Computed values

P on Si's site next to P on Si's site in α-quartz SiO2 (space group P3221) (net spin 1 μB at charge -1 and 0 μB at charge -2, in a metastable form at charge -2) was studied in HISS (remark: one charge is never the lowest (negative U); it has rearranged away from the named sites; one vibration describes it poorly; such values missed their lab check), where its mean number of phonons emitted (Huang–Rhys factor) on relaxing in charge state -1 from the charge -2 geometry equals 96, its ħΩ (charge -1, -1/-2 configuration coordinate) equals 22 meV, its mean number of phonons emitted (Huang–Rhys factor) on relaxing in charge state -2 from the charge -1 geometry equals 85, its ħΩ (charge -2, -1/-2 configuration coordinate) equals 30 meV and its PL band width W(0 K) for hole capture by the -2 state equals 0.55 eV. The Co_La defect in hexagonal La₂O₃ (space group P3̄m1, no. 164) (total magnetization (μB): 3 for q = -1, 2 for q = -2, metastable minimum for q = -2) was studied in hybrid DFT (HSE06) (remark: it has rearranged away from the named sites; one vibration describes it poorly; from an extrapolated curve; such values missed their lab check), where its mean number of phonons emitted (Huang–Rhys factor) on relaxing in charge state -2 from the charge -1 geometry equals 69.